Computed values

Formula	Symmetry	Case	Functional	Remark	Result
HfVN2	P-6m2, No. 187	-	SevenNet-0 (machine-learned potential)	-	mean atomic volume 10.2 Å³ per atom
WTaSTe3	P3m1, No. 156	P = 4 GPa	r2SCAN+rVV10	-	near-Fermi-level density of states (DOS, window half-width ≈ 0.2 eV) 0.796 states/eV per atom
indium monoselenide (InSe)	-	2D slab	hybrid DFT (HSE06)	-	conduction band minimum below the vacuum level 3.93 eV
AgPd6AuSn4	P-3m1	at 6 GPa	DFT (LDA)	doubtful	near-Fermi-level density of states (DOS, window half-width ≈ 0.4 eV) 0.362 states/eV per atom
IrCo3GeSi3	R3, No. 146	P = 3 GPa	DFT-PBEsol	-	lowest q = 0 optical phonon frequency ν_opt (minus sign if imaginary) 144.9 cm^-1
YBiSbO4Br	I4/mmm, No. 139	-	HSE06@PBE	-	calculated VBM–CBM gap 1.85 eV
K2Fe2Ge2O7	Cm, No. 8	-	PBE+U	-	mean atomic volume 13.2 Å³ per atom
rhodium(III) sulfide (Rh2S3)	R-3c, No. 167	P = 1.5 GPa	MACE-MPA-0 (machine-learned potential)	-	lowest q = 0 optical phonon frequency ν_opt (minus sign if imaginary) 94.91 cm^-1